r2SCAN+rVV10 predicts that a film of indium (101) on magnesium oxide (110) (remark: this method failed a lab check: a work of adhesion's change between two substrates) has a separation work of 1.17 J m-2, an effective work of adhesion min(W<sub>sep</sub>, 2γ_metal) of 1.03 J m-2 and a Young–Dupré contact angle of 0 °.
r2SCAN+rVV10 gives trigonal silica (01-11)/trigonal gallium arsenate (01-12) an ideal work of separation (W<sub>sep</sub>) of 2.07 J m-2, a minimum atom–atom distance between film and substrate of 1.60 Å and an interface dipole potential step ΔV of -1.20 eV.
r2SCAN+rVV10 predicts that F-43m CdTe(100) on Fm-3m MgO(100) has an ideal work of separation (W<sub>sep</sub>) of 0.423 J m-2, a minimum atom–atom distance between film and substrate of 2.38 Å and an interface dipole potential step ΔV of 1.47 eV.
r2SCAN+rVV10 predicts that orthorhombic palladium monosilicide (111)/cubic calcium oxide (100), coincidence cell 2 (remark: this method failed a lab check: work of separation) has an ideal work of separation (W<sub>sep</sub>) of 1.09 J m-2.
r2SCAN+rVV10 predicts that B1 neodymium monosulfide (100)/stannite-type Cu<sub>2</sub>CdSnTe<sub>4</sub> (001) (remark: this method failed a lab check: work of separation) has an ideal work of separation (W<sub>sep</sub>) of 1.12 J m-2.
r2SCAN+rVV10 with HSE06 band edges gives rhombohedral Bi<sub>2</sub>Te<sub>2</sub>Se (0001) covered by cubic silicon (111) a valence band offset E<sub>v</sub>(Si) − E<sub>v</sub>(Bi<sub>2</sub>Te<sub>2</sub>Se) of 0.498 eV and a conduction band offset E<sub>c</sub>(Si) − E<sub>c</sub>(Bi<sub>2</sub>Te<sub>2</sub>Se) of 1.32 eV.
r2SCAN+rVV10 with HSE06 band edges predicts that hexagonal molybdenum diselenide (0001) covered by trigonal tin diselenide (0001), coincidence cell 2 has a valence band offset E<sub>v</sub>(SnSe<sub>2</sub>) − E<sub>v</sub>(MoSe<sub>2</sub>) of -0.805 eV and a conduction band offset E<sub>c</sub>(SnSe<sub>2</sub>) − E<sub>c</sub>(MoSe<sub>2</sub>) of -0.938 eV.
r2SCAN+rVV10 gives tetragonal Hf<sub>2</sub>Ge (101)/monoclinic tantalum diarsenide (20-1), coincidence cell 2 an ideal work of separation (W<sub>sep</sub>) of 2.73 J m-2, a minimum atom–atom distance between film and substrate of 2.53 Å and a work function difference (Hf<sub>2</sub>Ge minus TaAs<sub>2</sub>) of -1.59 eV.
r2SCAN meta-GGA gives the a-SiO<sub>2</sub>/a-HfO<sub>2</sub> interface with Mo–Ba oxide interlayer (cation ratio 75:25) (remark: a learned potential made the glass) a change in threshold voltage of -0.727 V, a thickness increment Δt of 4.16 Å and a formation energy per cation from the crystalline oxide of -0.827 eV.
r2SCAN+rVV10 with HSE06 band edges predicts that cubic barium stannate (100) covered by orthorhombic potassium peroxide (010) has a valence band offset E<sub>v</sub>(KO) − E<sub>v</sub>(BaSnO<sub>3</sub>) of 1.14 eV and a conduction band offset E<sub>c</sub>(KO) − E<sub>c</sub>(BaSnO<sub>3</sub>) of 2.79 eV.
r2SCAN+rVV10 with HSE06 band edges predicts that a film of ruthenium (0001) on scandium disilicate (111) has an electron barrier height of 2.50 eV.
r2SCAN+rVV10 predicts that hexagonal palladium monotelluride (10-10)/cubic ruthenium monosilicide (110) (remark: this method failed a lab check: work of separation) has an ideal work of separation (W<sub>sep</sub>) of 2.09 J m-2.
r2SCAN+rVV10 predicts that body-centered cubic potassium (100)/orthorhombic FeAl<sub>3</sub>Si<sub>2</sub> (001) has an ideal work of separation (W<sub>sep</sub>) of 1.34 J m-2, a minimum atom–atom distance between film and substrate of 3.40 Å and a work function difference (K minus FeAl<sub>3</sub>Si<sub>2</sub>) of -2.53 eV.
r2SCAN+rVV10 gives face-centered cubic platinum (100)/cubic magnesium selenide (100), coincidence cell 2 (remark: this method failed a lab check: work of separation) an ideal work of separation (W<sub>sep</sub>) of 1.78 J m-2.
r2SCAN+rVV10 with HSE06 band edges gives Fm-3m Li2Te(110) on Fm-3m BaS(100), fit 2 a valence band offset E<sub>v</sub>(Li<sub>2</sub>Te) − E<sub>v</sub>(BaS) of 0.372 eV and a conduction band offset E<sub>c</sub>(Li<sub>2</sub>Te) − E<sub>c</sub>(BaS) of 0.226 eV.
r2SCAN+rVV10 gives orthorhombic barium iodide (100)/tetragonal calcium molybdate (001) an ideal work of separation (W<sub>sep</sub>) of 0.353 J m-2, a minimum atom–atom distance between film and substrate of 2.89 Å and an interface dipole potential step ΔV of 0.753 eV.